First-principles data

DFT-HSE06 gives monoclinic yttrium protactinium plutonium nitride YPaPu$_2$N$_4$ (P2/m, monoclinic) a calculated energy band gap of 0.00 eV.
DFT-r2SCAN predicts that monoclinic intermetallic La$_3$Zn$_2$In$_2$ (C2/m, monoclinic) has a V/N of 28.5 Å^3/atom.
DFT-r2SCAN predicts that orthorhombic Li$_2$MgSiSe$_4$ (Pmn2$_1$, orthorhombic) has a splitting of the top two valence bands of 0.05 eV.
r²SCAN+rVV10 predicts that BaCaAs (I4/mmm) (remark: metallic, and in good metals electrons carry most of the heat) has a K/G of 1.40, a P-wave velocity V$_P$ of 3.96 km/s, a transverse speed of sound of 2.40 km/s, a mean acoustic wave velocity of 2.65 km/s, a Debye temperature θ$_D$ of 248 K and a κ$_{min}$ of 0.48 W m-1 K-1.